Simulation summary

r2SCAN run on substitutional Cu on the Al site at the Σ3 (111)[1-10] symmetric tilt grain boundary of CsCl-type IrAl, substituted for Al where the boundary is most open, one solute atom per 0.62 nm² of grain boundary (remark: not checked against measurements) finished: E_seg relative to a substitutional site in bulk IrAl (negative if bound) = 0.76 eV